Simulation summary

Ba2MgSe3 (space group No. 71) by PET-MAD-S 1.6 (machine-learned potential) => min. optical phonon freq. at Γ (imag. as negative) -127.8 cm^-1